Simulation summary

Task: estimate the DFT-PBE result for Ba2CuTlO5 (P4/mmm).
Answer: lattice constant a 3.840 Å, lattice constant c 9.793 Å, density 7.160 g/cm³, mean distance to the nearest neighbour 2.246 Å, shortest distance from Ba to its first shell of neighbours 2.748 Å and longest distance from Ba to its first shell of neighbours 2.881 Å
When it is measured, a = 3.85, c = 9.59 Å.

Task: estimate the DFT-PBEsol result for Mg10AlAs (#38) (+2.4% [010] uniaxial strain).
Answer: lattice constant a 10.06 Å, lattice constant b 3.261 Å, lattice constant c 15.66 Å, density 2.230 g/cm³, mean distance to the nearest neighbour 3.014 Å and shortest distance from Mg to its first shell of neighbours 2.903 Å

Q: What does DFT-PBEsol give for Ag4AsF (#166)?
A: The lattice constant a is 4.753 Å, the lattice constant c is 15.29 Å, the density is 8.753 g/cm³, the mean distance to the nearest neighbour is 2.460 Å, the shortest distance from As to its first shell of neighbours is 2.603 Å and the longest distance from As to its first shell of neighbours is 2.754 Å.

Q: What does DFT (LDA) give for PbPt3S4 (#47)?
A: The lattice constant a is 3.440 Å, the lattice constant b is 3.556 Å, the lattice constant c is 13.36 Å, the density is 9.356 g/cm³ and the mean distance to the nearest neighbour is 2.355 Å.